## CoNiCu₂ [P6̄m2]
r²SCAN+rVV10 results
density of states within about 0.4 eV of the Fermi energy: 0.751 states/eV per atom
spin polarisation near the Fermi level: -49.88 %
largest atomic spin magnetic moment: 1.927 Bohr magnetons